When C8H8Br2F2 in P21/c is calculated with r2SCAN+rVV10, the bulk modulus is 11 GPa. We ran r2SCAN+rVV10 on LaSnBi in Cmcm, No. 63 and found that its field gradient Vzz (La) is -3.13 ×10²¹ V/m², its field gradient's asymmetry (La) is 0.54, its quadrupole coupling size (La) is 15.6 MHz, its highest NQR line (La) is 3.24 MHz, its field gradient Vzz (Sn) is -17.4 ×10²¹ V/m² and its field gradient's asymmetry (Sn) is 0.42. We ran r2SCAN on BaZr(BO3)2 in R-3c and found that its electron mass (in the ab plane) is 1.2 m_e and its electron mass (along c) is 4.1 m_e. We ran r2SCAN+rVV10 on Fr2CoCrS4 in Fddd, No. 70 and found that its mean Bader basin volume (Fr) is 41.7 Å³, its mean Bader basin volume (Co) is 12.4 Å³, its mean Bader basin volume (Cr) is 10.3 Å³ and its mean Bader basin volume (S) is 32.4 Å³.